- PtCdAl4 (space group R-3m), (11-20) surface, 4.3 Å film: PET-OMat-S (machine-learned potential) surface energy 0.93 J m-2
- tetragonal RhCuAl2 (space group P4/mmm), (1 1 0) surface plane, 4.2 Å film: PET-OMat-S (machine-learned potential) surface energy 1.39 J m-2
- trigonal GaAl5N6 (space group P31m), (10-10) surface plane, 9.4 Å film: WC (remark: doubtful: it includes the strain energy of another functional's geometry) surface energy 2.60 J m-2
- In2PSb (space group P3m1), (11-20) surface, 6.7 Å film: DFT (PBE) surface energy 0.36 J m-2
- TiV4Si3 (space group I4/mcm), (101) surface, 10.6 Å film: PET-OMAD-S (machine-learned potential) surface energy 2.32 J m-2
- L12-ordered Au3Cu, (1 1 1) surface plane, 9.2 Å film: CHGNet 0.3.0 (machine-learned potential) surface energy 0.39 J m-2
- orthorhombic CsI3 (space group Pnma), (0 0 1) surface plane, 5.0 Å film: DFT-LDA (remark: doubtful: it includes the strain energy of another functional's geometry) surface energy 0.14 J m-2
- chalcopyrite BeSiAs2, (1 1 0) surface plane, 15.1 Å film: r2SCAN meta-GGA surface energy 1.00 J m-2
- orthorhombic ordered In0.2Ga0.8As (space group Imm2), (1 0 0) surface plane, 4.1 Å film: WC (remark: doubtful: it includes the strain energy of another functional's geometry) surface energy 0.54 J m-2
- orthorhombic Ti2N2O (space group Cmc2_1), (0 1 0) surface plane, 9.0 Å film: DFT-LDA (remark: doubtful: it includes the strain energy of another functional's geometry) surface energy 1.57 J m-2
- trigonal FeCo2Si6 (space group P-3m1), (10-10) surface plane, 9.8 Å film: WC (remark: doubtful: it includes the strain energy of another functional's geometry) surface energy 2.17 J m-2
- orthorhombic TiGaSb (space group Fdd2), (1 0 0) surface plane, 3.9 Å film: DFT (PBEsol) surface energy 1.24 J m-2
- tetragonal Ba2TiO4 (space group I4/mmm), (0 0 1) surface plane, 13.5 Å film: PET-OMat-S (machine-learned potential) surface energy 0.32 J m-2
- orthorhombic TiMoCo (space group Ima2), (0 1 0) surface plane, 5.8 Å film: MACE-MPA-0 (machine-learned potential) surface energy 2.52 J m-2
- monoclinic MgV2O6 (space group C2/m), (1 1 0) surface plane, 12.7 Å film: PBE+U (remark: doubtful: it includes the strain energy of another functional's geometry) surface energy 0.63 J m-2
- hcp Pb (space group P63/mmc), (0001) surface, 14.6 Å film: PW91 (remark: doubtful: it includes the strain energy of another functional's geometry) surface energy 0.31 J m-2 [experimental value: Pb (Fm-3m): mean surface energy = 0.56 J/m² (generally measured just below the melting point)]